DFT results

Crystal  Space group  Case  Theory  Remark  Result
O3 adsorbed on 4H-SiC(0001) with monolayer OH termination of the top Si atoms  -  adsorbed as the whole molecule, 1.02 per square nanometre  rev-vdW-DF2//r²SCAN+rVV10  not checked against measurements; the gap nearly closes, so it's sensitive to the cell and method; an idealized termination  adsorption energy (negative if bound) -0.22 eV
pyrrole adsorbed on bare C54-TiSi2(001)  -  adsorbed as the whole molecule, 0.64 per square nanometre  r²SCAN+rVV10  the thin slab distorts; the surface is metastable, as it has a lower form  shortest bond from adsorbate N to surface Ti 2.24 Å; shortest bond from adsorbate C to surface Si 1.96 Å; largest change in C-C bond length on adsorption 0.153 Å; largest change in C-N bond length on adsorption 0.143 Å; largest change in C-H bond length on adsorption 0.026 Å
β-Si3N4(0001) with NH2 and NH coverages of 6.0 and 6.0 nm⁻²  -  band of the symmetric N-H stretch of weakly hydrogen-bonded NH2 bonded to Si (2 modes per cell) at the reacting site before the step N-H* + SiH3(NiPr2) → N-SiH3* + HNiPr2, cell area 1.5 nm²  rev-vdW-DF2  such values missed their lab check in r2SCAN+rVV10  harmonic wavenumber (intensity-weighted mean) 3392 cm-1
methylated amorphous SiO2 as a model for SiOCH, with 2.8 Si–CH3 nm⁻² and 1.4 OH nm⁻²  -  dicarbonyl(cyclopentadienyl)cobalt adsorbed on a full inhibitor layer of bis(dimethylamino)dimethylsilane (bound by SiMe2(NMe2)2 + H* → SiC4H12N* + C2H7N; 0.7 per nm²), cell footprint 1.45 nm², gas pressure set to 10 Pa  transition-state theory on HSE06-D3(BJ)//r²SCAN+rVV10  not checked against measurements; one patch of a glass that a learned potential made; the slab may have a lower form; with estimated vibrations  log10 of the equilibrium fractional coverage by the intact molecule, ignoring reactions (250 °C) -8.1
Si(111), with one H on each top Si atom  -  etch step (*Si)GeHF2 + HF(g) → *SiH + GeHF3(g) (HF breaking the last Ge-Si back bond), 1.15 nm² cell  HSE06-D3(BJ)//r²SCAN+rVV10  its k-points omit Γ, so the gap may be too wide  computed gap of the thin slab with its surface states (before the step) 1.85 eV; highest occupied level of the slab (before the step, relative to vacuum) -5.75 eV; lowest unoccupied level of the slab (before the step, relative to vacuum) -3.90 eV; computed gap of the thin slab with its surface states (at the transition state) 1.86 eV; computed gap of the thin slab with its surface states (after the step, with any gaseous product gone) 1.85 eV; highest occupied level of the slab (after the step, with any gaseous product gone, relative to vacuum) -5.27 eV
isolated Mo atom on W(110) with a (2×1) O superstructure (1/2 ML, triply coordinated hollow sites)  -  -  RPBE  the same calculation in r2SCAN+rVV10 missed its lab check on metal adatoms; the adatom is metastable, as it's lower once it enters or rearranges the surface  adsorption energy from the free atom (negative if bound) -3.391 eV
pristine Mo(110)  -  surface Mo atom (bonded to 10 Mo, and to Cl of the adsorbate; 0.1 Å above the adsorbate-free surface's top heavy atom) beside intact adsorbed SiMe3Cl, θ = 0.89 nm⁻²  r²SCAN on r²SCAN+rVV10 geometries  at best metastable, as a reacted form is lower  Bader charge of Mo (ground state) 0.09 e; Bader charge of Mo (with the core hole, counting its charge) -0.33 e
hydroxylated monoclinic HfO2(-111), with 2.3 terminal OH and 2.3 bridging OH per nm²  -  Cl atom (in Cl3Hf; bonded to Hf, and to Hf of the surface; Cl-Hf 2.58 Å, Cl-surface Hf 2.73 Å) of the adsorbed product of the step O-H* + HfCl4 → O-HfCl3* + HCl, coverage 0.76 per nm²  r²SCAN on r²SCAN+rVV10 geometries  the product may have lower forms  Bader charge of Cl (ground state) -0.69 e; Bader charge of Cl (with the core hole, counting its charge) 0.04 e; adsorbate's gain of Bader electrons with the core hole (which overstates the charge transfer) 0.22
self-trapped holes (a peroxide at charge +2) in amorphous In-Ga oxide (In:Ga = 2:1)  -  on atoms within a few Å of an O site at the top of the valence band, originally bonded to In at 2.14 Å, In at 2.19 Å, In at 2.20 Å, In at 2.27 Å, Fermi level at the conduction band minimum, against the perfect film  HISS  a learned potential made the glass; not checked against measurements, and a related check on crystals missed; a single hole may be bound too weakly; one site in one model  formation energy (charge +1) 2.03 eV
vacant O site in amorphous In–Ga–Zn oxide (In:Ga:Zn = 2:3:1)  -  mean across O sites with 3 Ga in the first coordination shell  r2SCAN  a learned potential made the glass; not checked against measurements  energy relative to the average O site (charge +2) 0.05 eV
a-In-Zn-O (cation ratio In:Zn = 1:2)  -  O atom (bonded to 2 In and 2 Zn; 3.76 Å from the defect) at interstitial H (charge -1; as a hydroxyl; nearest metals Zn at 2.5 Å, Zn at 2.5 Å, In at 2.5 Å, Zn at 2.6 Å and Zn at 2.8 Å)  r2SCAN  such values missed their lab check; a learned potential made the glass; metals trap two of the electrons, and in HSE06 such forms are almost never as stable as charge +1  quadrupole coupling C_Q of ¹⁷O 2.70 MHz; field-gradient asymmetry η 0.66
SiO2 on strained Si0.5Ge0.5(001), lattice-matched in-plane to Si  -  Si dangling bond (backed by two Si and one Ge, a model of the Pb1 centre) near the interface, 1.0 Å into the Si0.5Ge0.5 from interface 1, total charge 0, reaction: Si-H → bare Si + H in a nearby bond  r²SCAN + transition-state theory with a kT/h prefactor  one path at one site in one model; the same calculation in HSE06 missed its lab check  log10 of the zero-point-corrected forward rate per second (at 125 °C) -18.8; log10 of the zero-point-corrected forward rate per second (at 400 °C) -5.6; log10 of the zero-point-corrected reverse rate per second (at 125 °C) 5.5; log10 of the zero-point-corrected reverse rate per second (at 400 °C) 8.8
reaction cyclo[C(CH)CHCHCHCH]* → cyclo[CCHCHCHCH]* + CH* on Ni-terminated δ-Ni2Si(100) (axes b < a < c)  -  -  RPBE//rev-vdW-DF2  not checked against measurements  reaction energy (each species adsorbed separately) 1.00 eV
c-BAs  -  Si_B center, +1 charge state, 1 × 10²⁰ defects per cm³, excluding phonon scattering by free carriers  PBEsol (partly with r²SCAN force constants) + T-matrix and Boltzmann transport  the same calculation in r2SCAN missed its lab check on dopants that give free carriers  mean phonon-defect scattering rate from the force-constant change alone (1.5 THz) 0.051 ns⁻¹; mean phonon-defect scattering rate from the force-constant change alone (2 THz) 0.18 ns⁻¹; mean phonon-defect scattering rate from the force-constant change alone (3 THz) 1.6 ns⁻¹; mean phonon-defect scattering rate from the force-constant change alone (4 THz) 21 ns⁻¹; mean phonon-defect scattering rate from the force-constant change alone (6 THz) 29 ns⁻¹; mean phonon-defect scattering rate from the force-constant change alone (8 THz) 11 ns⁻¹
MgAl2O4 spinel  Fd-3m  As_O center  r²SCAN with HSE06 band edges  a further charge may be stable; this method missed its lab check  highest stable charge 3 e; lowest stable charge -1 e
planar-constrained hexagonal h-GaN with 16.7% of the cations replaced by Gd  -  on a wurtzite-phase (0001) template at -3% epitaxial strain, single quasirandom Ga40Gd8N48 supercell  LDA  not checked against measurements  lattice constant a 3.164 Å; lattice constant c 5.883 Å